Computed values

Within PBEsol+D3, orthorhombic In₂AlN₃ (space group Cmc2₁) is found to have a volume of 13.6 Å³/atom.